{"formula": "dehydrated a-SiO2 (strained, exposed Si sites, 1.4 free OH nm⁻²)", "case": "C atom (in C5H7O2; bonded to H and 2 C) of reacted acetylacetone (enol) (split into C5H7O2 (on Si) and H (on O)), surface coverage 0.69 nm⁻²", "xc": "r2SCAN on r2SCAN+rVV10 geometries", "remark": "one small patch, and a learned potential made the glass; the surface is metastable, as it has a lower form; other products may be lower", "Bader charge of C (ground state) [e]": 0.11, "Bader charge of C (with the core hole, counting its charge) [e]": -1.26, "adsorbate's gain of Bader electrons with the core hole (which overstates the charge transfer)": 0.12}